Simulation summary

Formula; Space group; System; Method; Remark; Result
the gas-phase reaction Mo(NMe2)4 → MoH(NMe2)3 + MeN=CH2; -; -; ωB97M(2)//PBE0-D3(BJ); "not checked against measurements; a ground state's spin is unsure"; ΔH_rxn at 298 K 197.4 kJ mol⁻¹
wurtzite GaN alloyed with Mg and Ge at 12.5% and 12.5% of the cation sites, respectively; -; σ = 0, single SQS configuration, Ga36Mg6Ge6N48; hybrid DFT (HSE06); not checked against measurements; c-axis longitudinal acoustic velocity with piezoelectric stiffening 8.03 km/s
one Sr atom on free-standing monolayer 1H-WS2 with one S vacancy in the upper face; -; where it lands from above; r²SCAN+rVV10; -; "electrons lost by Sr according to Bader charge analysis 1.49 e; Hirshfeld-partitioned spin magnetization on Sr 0.17 μB; total magnetization 2 μB; nearest-neighbor Sr–W distance 3.28 Å"
gas-phase dissociative ionization e⁻ + SiMe2F2 → SiMeF2 + CH3⁺ + 2 e⁻; -; -; ωB97M-V//ωB97X-D3(BJ); not checked against measurements; E_th (thermochemical, 0 K) 13.99 eV
amorphous SiO2 with 4.1 OH per nm², carrying the product of O-H* + RuCp2 → O-Ru(C5H5)* + CpH; -; reaction Ru(C5H5)* + H2 → RuH* + CpH, 1.45 nm² cell, gas at 10 Pa; transition-state theory on rev-vdW-DF2//r²SCAN+rVV10; "not checked against measurements; a lower path may exist; a structure isn't fully relaxed; one patch of a glass that a learned potential made; the precursor's own reaction is doubtful; the product can fall back, so it assumes a further step that takes 1 s; the slab has a lower form"; "log10 of the net rate per site in s⁻¹ at 150 °C, for this reaction in the absence of competing ones -14.2; log10 of the net rate per site in s⁻¹ at 250 °C, for this reaction in the absence of competing ones -13.7; log10 of the net rate per site in s⁻¹ at 350 °C, for this reaction in the absence of competing ones -13.3; log10 of the net rate per site in s⁻¹ at 450 °C, for this reaction in the absence of competing ones -13.0"
aluminum vacancy on the (20-1)-oriented surface of C2/m-structured CuAl terminated by both Al and Cu atoms; -; surface atoms displaced to the most stable 1×1 structure found, β = 125° setting; RPBE + transition-state theory with r²SCAN vibrations; "the same calculation in r2SCAN missed its lab check on pure metals' adatoms; its lowest form is Cu vacancy plus Cu on Al's site; this form of the face wouldn't be stable in equilibrium"; "log10[D_d (cm²/s)] across [0-10] at T = 300 °C -8.8; log10 of the surface mass-transport diffusivity δD (cm³/s) at 100 °C across [0-10], stoichiometric crystal -25.5; log10 of the surface mass-transport diffusivity δD (cm³/s) at 300 °C across [0-10], stoichiometric crystal -19.3; log10 of the surface mass-transport diffusivity δD (cm³/s) at 400 °C across [0-10], stoichiometric crystal -17.6"
amorphous mixed oxide of indium, gallium and zinc in the atomic proportions 1:3:6; -; "Zn atom (bonded to 4 O; 2.79 Å from the defect) at interstitial H (charge -1; as a hydroxyl; nearest metals Zn at 2.5 Å, Zn at 2.5 Å, Zn at 2.6 Å, Zn at 2.8 Å and Zn at 3.0 Å)"; DFT (r2SCAN); "such values missed their lab check; a learned potential made the glass; it may ionize in a larger cell; metals trap two of the electrons, and in HSE06 such forms are almost never as stable as charge +1"; "⁶⁷Zn C_Q 33.7 MHz; electric-field-gradient (EFG) asymmetry η 0.26"
wurtzite Al0.75Sc0.25N with Zr on 6.25% of the cation sites and compensating vacancies on 2.08% of the cation sites; -; (0001) film at -1% biaxial strain, one quasi-random Al32Sc12Zr3N48 cell; r²SCAN+rVV10; -; "density (ρ) 3.577 g/cm3; effective polar-mode frequency perpendicular to the c-axis 616 cm⁻¹; effective polar phonon frequency along c 459 cm⁻¹"
BCl3 on clean Si(100)-p(2×2) with buckled dimers; -; coverage 0.85 per nm², reacted: split into BCl2 (on Si) and Cl (on Si), 1 B-Cl bond opened; RPBE-D3//r²SCAN+rVV10; "the same calculation in r2SCAN+rVV10 missed its lab check; other products may be lower"; reactive adsorption energy from the gas (negative if exothermic) -2.07 eV
gaseous WF5; -; name: tungsten pentafluoride; ωB97M-V//ωB97X-D3(BJ); -; "W 5d AO contribution to the excess-electron MO (optimized anion) 72 %; F 2p AO contribution to the excess-electron MO (optimized anion) 23 %; portion of the geometry-optimised anion's extra-electron orbital falling outside the shells occupied in the free atoms 5 %; √⟨r²⟩ of the excess-electron orbital at the anion's equilibrium structure 1.3 Å"
Ru (elemental ruthenium); P63/mmc, No. 194; tin as a solute on the (0001) face, (01-19) vicinal, no reconstruction, terraces averaging 10.5 Å in width separated by alternating A- and B-type steps, for the close-packed A-step with a square microfacet, coverage of one Sn per 8.1 Å of step; r²SCAN+rVV10 on rescaled PBEsol geometries; not checked against measurements; "energy gain on moving from the preferred terrace site to the preferred step site (positive if more stable at the step) 0.35 eV; step energy change Δβ per unit length (Sn moved from terrace to step) -43 meV/Å; log₁₀(θ_step/θ_terrace) for the most favorable step and terrace sites in the dilute Boltzmann limit at 25 °C 5.9; log₁₀(θ_step/θ_terrace) for the most favorable step and terrace sites in the dilute Boltzmann limit at 200 °C 3.7; log₁₀(θ_step/θ_terrace) for the most favorable step and terrace sites in the dilute Boltzmann limit at 400 °C 2.6"
gas-phase reaction Pb(OiPr)4 → Pb(OiPr)3 + OiPr; -; -; ωB97M(2)//PBE0-D3(BJ); not checked against measurements; BDE at 298 K 215.6 kJ mol⁻¹
SiHCl3 on wurtzite-type ZnO(10-10) bearing 3.0 singly coordinated OH, 3.0 bridging OH and 3.0 molecular H2O per nm²; -; adsorbed as the whole molecule, 0.75 per square nanometre; ωB97M-V//r²SCAN+rVV10; "not checked against measurements; at best metastable, as a reacted form is lower in r2SCAN+rVV10; a bond of the surface opens"; adsorption energy (negative if bound) -1.18 eV
gaseous ScCl2(OiPr); -; name: dichloro(isopropoxo)scandium; PBE0-D3(BJ)//ωB97X-D3(BJ); not checked against measurements; "vertical ionisation energy (VIE) 10.09 eV; adiabatic IE 9.52 eV; vertical electron affinity 1.01 eV; AEA 1.23 eV; vertical photodetachment energy of the anion 1.49 eV"
bare (110) face of tungsten; -; "bis(ethylbenzene)molybdenum adsorbed on a full inhibitor layer of butylphosphonic acid (bound by BuPO3H2 → PC4H10O3* + ½ H2; 5.4 per nm²), A = 1.48 nm² per cell"; rev-vdW-DF2//r²SCAN+rVV10; not checked against measurements; adsorption energy of the intact molecule, negative when bound -0.57 eV
substrate-free 1L h-BN with one adsorbed Mg atom; -; -; r²SCAN+rVV10; not checked against measurements; binding energy of the free neutral atom to the sheet (positive if bound) 0.14 eV